Calculated properties

formula & symmetry & system & theory & remark & result \\
\hline
GaIn2Se3 & C2/m & (001)-plane biaxial strain: -4.5%, cell clamped out of plane & PBE+D3(BJ) & - & strain energy per atom 46.15 meV per atom; half-trace of the in-plane stress tensor (compression negative) -7.182 GPa \\
SiGe & Pm & +1.6% uniaxial strain along [010] & SevenNet-0 (machine-learned potential) & - & strain energy per atom 1.464 meV per atom; σ (uniaxial, tension positive) 1.351 GPa \\
NbRbF3 & Pm-3m & uniaxial strain ε = -1.2% along [110] & CHGNet 0.3.0 (machine-learned potential) & - & strain energy per atom 0.257 meV per atom; σ (uniaxial, tension positive) -0.404 GPa \\
AlGaInP3 & P3m1 & (0001)-plane biaxial strain: -3% & RPBE & - & strain energy per atom 21.11 meV per atom; half-trace of the in-plane stress tensor (compression negative) -5.017 GPa \\
PbGeCSi & P3m1 & -2.4% biaxial strain in the (0001) plane & PET-OMAD-S (machine-learned potential) & - & strain energy per atom 13.12 meV per atom; half-trace of the in-plane stress tensor (compression negative) -4.636 GPa \\
W3GeSi5 & Fmm2 & -2% uniaxial strain along [001] & r2SCAN meta-GGA & - & strain energy per atom 9.470 meV per atom; σ (uniaxial, tension positive) -11.29 GPa \\
AlHgSc6C2 & P4/mmm & (001)-plane biaxial strain: -2.25%, cell clamped out of plane & PET-OMat-S (machine-learned potential) & - & strain energy per atom 14.84 meV per atom; half-trace of the in-plane stress tensor (compression negative) -6.023 GPa \\
Zn2CdO3 & Imm2 & (001)-plane biaxial strain: -0.75% & r2SCAN meta-GGA & - & strain energy per atom 0.354 meV per atom; half-trace of the in-plane stress tensor (compression negative) -0.588 GPa \\
ordered FeGe0.25Si0.75 & R3 & (0001)-plane biaxial strain: +2%, cell clamped out of plane & DFT (PBE) & - & strain energy per atom 13.10 meV per atom; half-trace of the in-plane stress tensor (compression negative) 8.911 GPa \\
VHfO4 & Cmmm & (001)-plane biaxial strain: -3% & DFT (PBEsol) & doubtful & strain energy per atom 22.84 meV per atom \\
ordered BaZr0.5Ti0.5O3 & Pmm2 & under uniaxial strain of +1.6% in the [100] direction, other dimensions fixed & DFT (PBEsol) & - & strain energy per atom 2.965 meV per atom; σ (uniaxial, tension positive) 4.517 GPa \\
BeGeP2 & I-42d & uniaxial strain ε = +3% along [001] & DFT (PBEsol) & - & strain energy per atom 6.135 meV per atom; σ (uniaxial, tension positive) 3.885 GPa \\
tetragonal platinum(II) sulfide & - & strained +3.6% in shear between [110] and [001] & GFN1-xTB (tight binding) & doubtful: it relaxed to a cell whose proportions differ from the given one's by over 8% & strain energy per atom 1.294 meV per atom; stress in shear 0.622 GPa \\
ordered GaP0.6As0.4 & R3m & uniaxial strain ε = +1% along [0001] & CHGNet 0.3.0 (machine-learned potential) & - & strain energy per atom 0.428 meV per atom; σ (uniaxial, tension positive) 0.617 GPa \\
Hg6ZnSeTe6 & R3m & +2% uniaxial strain along [0001] & DFT (PBEsol) & - & strain energy per atom 2.291 meV per atom; σ (uniaxial, tension positive) 1.146 GPa \\
B2NAs & P-4m2 & (110)-plane biaxial strain: -0.5% & DFT (PBEsol) & - & strain energy per atom 0.698 meV per atom; half-trace of the in-plane stress tensor (compression negative) -2.263 GPa \\
C15 Cr2Nb & - & (001)-plane biaxial strain: +1.2% & PET-OMAD-S (machine-learned potential) & - & strain energy per atom 1.382 meV per atom; half-trace of the in-plane stress tensor (compression negative) 1.434 GPa \\
SnPbSbCl & R3m & (0001)-plane biaxial strain: -1% & DFT (PBEsol) & - & strain energy per atom 1.101 meV per atom; half-trace of the in-plane stress tensor (compression negative) -0.565 GPa \\
zinc-blende indium phosphide & F-43m & strained +3.6% in shear between [110] and [001] & revPBE & - & strain energy per atom 4.421 meV per atom; stress in shear 1.456 GPa \\
2H-tin disulfide & - & strained +1.5% in shear between [11-20] and [1-100] & PBE+D3(BJ) & - & strain energy per atom 0.730 meV per atom; stress in shear 0.699 GPa \\
Hf2SnBaO6 & Amm2 & uniaxial strain ε = +0.5% along [100] & DFT (PBE) & - & strain energy per atom 0.260 meV per atom; σ (uniaxial, tension positive) 1.211 GPa \\
NbZrPb2O6 & P4mm & (001)-plane biaxial strain: -1.2% & SevenNet-l3i5 (machine-learned potential) & - & strain energy per atom 2.406 meV per atom; half-trace of the in-plane stress tensor (compression negative) -1.817 GPa \\
ordered Zn0.25Cd0.75S & Cm & under uniaxial strain of +3% in the [001] direction, other dimensions fixed & PBE+D3(BJ) & - & strain energy per atom 5.664 meV per atom; σ (uniaxial, tension positive) 2.516 GPa \\
AlGa2LuO6 & Cm & (001)-plane biaxial strain: +3% & DFT (PBE) & - & strain energy per atom 17.43 meV per atom; half-trace of the in-plane stress tensor (compression negative) 7.687 GPa \\